Calculated properties

r²SCAN+rVV10 on rescaled rev-vdW-DF2 geometries predicts that a substitutional Ni impurity at a lattice site 0.3 Å beneath the (10$\bar{1}$1) surface of Ru (remark: the same calculation in rev-vdW-DF2 missed its lab check on pure metals) has a substitution energy E$_{sub}$ (Ni from FM bulk Ni, Ru to bulk Ru) of -0.11 eV and an energy of segregation from the corresponding site 4.4 Å deep to this site (negative if favorable) of -0.55 eV.

BEEF-vdW on rescaled rev-vdW-DF2 geometries predicts that Ta in place of one Co atom in the top plane of the Co/Si-terminated CoSi2(110) surface (remark: the same calculation in rev-vdW-DF2 missed its lab check on pure metals) has a reaction energy for substituting Ta for Co, consuming solid Ta and forming ferromagnetic solid Co of 1.33 eV.